{"compound": "rhombohedral Ga2Hf5N3", "space_group": "R-3m", "system": "(01-12) face", "method": "the study of adsorption in HSE06+D4 (starting from r2SCAN's structures)", "CO adsorption energy (HSE06+D4) [eV]": -1.53}
{"compound": "orthorhombic MgSnAsP", "space_group": "I2_12_12_1", "system": "(001) face", "method": "the study of adsorption in HSE06+D4 (starting from r2SCAN's structures)", "CO adsorption energy (HSE06+D4) [eV]": -0.50}
{"compound": "Cd2Sn2SbP3", "space_group": "C2", "system": "(100) surface", "method": "the study of adsorption in HSE06+D4 (starting from r2SCAN+rVV10's structures)", "CO adsorption energy (HSE06+D4) [eV]": -0.34}
{"compound": "orthorhombic MoAlGe", "space_group": "F222", "system": "(111) face", "method": "the study of adsorption in HSE06+D4 (starting from r2SCAN's structures)", "remark": "on one of two sides that nearly tie", "CO adsorption energy (HSE06+D4) [eV]": -1.75}